DFT results

Q: What does HSE06 give for Ca3Hf2S7 (I4/mmm)?
A: The mass per unit volume is 4.066 g cm⁻³, the average nearest-neighbor distance is 2.571 Å, the lattice constant a is 4.907 Å, the cell parameter along the c axis is 23.80 Å and the first-shell ⟨d⟩ at the Ca site is 3.321 Å.

Q: What does r²SCAN give for Ca<sub>4</sub>HgPb<sub>2</sub> (R-3m, no. 166)?
A: The mass per unit volume is 5.736 g cm⁻³, the average nearest-neighbor distance is 3.286 Å, the lattice constant a is 5.415 Å, the cell parameter along the c axis is 26.52 Å and the first-shell ⟨d⟩ at the Ca site is 3.312 Å.

Q: What does r2SCAN+rVV10 give for WZrSTe3 (P3m1)?
A: The mass per unit volume is 7.410 g cm⁻³, the average nearest-neighbor distance is 2.710 Å, the lattice constant a is 3.676 Å, the cell parameter along the c axis is 13.21 Å and the average of the 3 shortest interatomic distances from the W site is 2.449 Å.

Q: What does HSE06 give for Na<sub>2</sub>TeCl<sub>4</sub>Br<sub>2</sub> (I4/mmm, no. 139)?
A: The mass per unit volume is 2.918 g cm⁻³, the average nearest-neighbor distance is 2.784 Å, the lattice constant a is 7.097 Å, the cell parameter along the c axis is 10.74 Å and the average of the 12 shortest interatomic distances from the Na site is 3.632 Å.

Task: estimate the PBEsol result for CeLu2In3 (P4/mmm).
Answer: mass per unit volume 9.450 g cm⁻³, average nearest-neighbor distance 3.205 Å, lattice constant a 3.329 Å, cell parameter along the c axis 13.23 Å and average of the 12 shortest interatomic distances from the Lu site 3.233 Å

Task: estimate the r2SCAN+rVV10 result for ScBN<sub>2</sub> (P-6m2, no. 187).
Answer: mass per unit volume 3.421 g cm⁻³, average nearest-neighbor distance 1.833 Å, lattice constant a 3.008 Å, cell parameter along the c axis 15.57 Å and average of the 3 shortest interatomic distances from the Sc site 1.897 Å

Task: estimate the HSE06 result for CaAsP<sub>2</sub> (P-1, no. 2).
Answer: mass per unit volume 3.419 g cm⁻³, average nearest-neighbor distance 2.400 Å, lattice constant a 4.426 Å, unit-cell parameter b 6.617 Å, cell parameter along the c axis 6.876 Å and average of the 10 shortest interatomic distances from the Ca site 3.210 Å

Q: What does r²SCAN give for ScCu<sub>4</sub>As<sub>2</sub> (P4<sub>2</sub>/mnm, no. 136)?
A: The mass per unit volume is 7.328 g cm⁻³, the average nearest-neighbor distance is 2.450 Å, the lattice constant a is 7.270 Å, the cell parameter along the c axis is 3.850 Å and the average of the 6 shortest interatomic distances from the As site is 2.432 Å.

Q: What does PBEsol give for LaNi<sub>12</sub>B<sub>6</sub> (R-3m, no. 166)?
A: The mass per unit volume is 7.950 g cm⁻³, the average nearest-neighbor distance is 2.085 Å, the lattice constant a is 9.472 Å, the cell parameter along the c axis is 7.323 Å and the first-shell ⟨d⟩ at the Ni site is 2.053 Å.

Task: estimate the r²SCAN result for SrLi<sub>2</sub>SiTe<sub>4</sub> (P-42<sub>1</sub>m, no. 113).
Answer: mass per unit volume 4.124 g cm⁻³, average nearest-neighbor distance 2.790 Å, lattice constant a 6.737 Å and cell parameter along the c axis 11.36 Å

Q: What does PBEsol give for YAu<sub>2</sub>Ga<sub>2</sub> (P4/nmm, no. 129)?
A: The mass per unit volume is 10.77 g cm⁻³, the average nearest-neighbor distance is 2.649 Å, the lattice constant a is 4.250 Å, the cell parameter along the c axis is 10.62 Å and the first-shell ⟨d⟩ at the Au site is 2.551 Å.

Q: What does r2SCAN+D3(BJ) give for HfSnS<sub>4</sub> (P-3m1, no. 164)?
A: The mass per unit volume is 5.187 g cm⁻³, the average nearest-neighbor distance is 2.555 Å, the lattice constant a is 3.646 Å, the cell parameter along the c axis is 47.33 Å and the average of the 6 shortest interatomic distances from the Sn site is 2.565 Å.

Q: What does r²SCAN give for Mn<sub>3</sub>CoSn<sub>4</sub> (P4/mmm, no. 123)?
A: The mass per unit volume is 7.835 g cm⁻³, the average nearest-neighbor distance is 2.884 Å, the lattice constant a is 3.091 Å, the cell parameter along the c axis is 15.49 Å and the first-shell ⟨d⟩ at the Sn site is 2.990 Å.

Task: estimate the PBEsol result for Ta<sub>3</sub>Cu<sub>5</sub> (Cmmm, no. 65).
Answer: mass per unit volume 12.79 g cm⁻³, average nearest-neighbor distance 2.579 Å, lattice constant a 6.741 Å, unit-cell parameter b 8.205 Å, cell parameter along the c axis 4.038 Å and average of the 12 shortest interatomic distances from the Cu site 2.723 Å

Q: What does r²SCAN give for Sn<sub>5</sub>Ge<sub>10</sub>Pb (P3m1, no. 156)?
A: The mass per unit volume is 5.722 g cm⁻³, the average nearest-neighbor distance is 2.564 Å, the lattice constant a is 4.260 Å, the cell parameter along the c axis is 28.20 Å and the average of the 4 shortest interatomic distances from the Pb site is 2.690 Å.

Q: What does r2SCAN+rVV10 give for MnGeSe<sub>4</sub> (C2/m, no. 12)?
A: The mass per unit volume is 5.613 g cm⁻³, the average nearest-neighbor distance is 2.495 Å, the lattice constant a is 13.22 Å, the unit-cell parameter b is 3.575 Å, the cell parameter along the c axis is 6.249 Å and the lattice parameter β (conventional cell) is 117.3 °.